{"compound": "gaseous AlMe2(OSiMe3)⁻", "system": "doublet, anion of: dimethyl(trimethylsiloxo)aluminium", "method": "ωB97X-D3(BJ)", "remark": "the ion is at best metastable", "Hirshfeld spin population on the trimethylsiloxo ligand": 0.08}
{"compound": "gaseous ZrCl3(OSiMe3)⁻", "system": "doublet, anion of: trichloro(trimethylsiloxo)zirconium", "method": "ωB97X-D3(BJ)", "Hirshfeld spin population on the trimethylsiloxo ligand": 0.04}
{"compound": "gaseous BCl2(OSiMe3)⁺", "system": "doublet, cation of: dichloro(trimethylsiloxy)borane", "method": "ωB97X-D3(BJ)", "Hirshfeld spin population on the trimethylsiloxo ligand": 0.99}